DFT results

When a (201)-oriented surface of tetragonal Ge$_{9}$K$_{4}$Sn$_{12}$Zn$_{2}$ (P4$_{2}$/mmc) is calculated with r2SCAN meta-GGA (remark: may be polar), the γ$_{surf}$ is 0.67 J m⁻².